DFT results

We ran DFT (PBEsol) on Ga4N3F3 in C2 and found that its calculated E_gap is 1.29 eV.
We ran HSE06@PBE on AlBN2 in Cm (ε_biax = -0.5% in the (001) plane) and found that its calculated E_gap is 3.62 eV.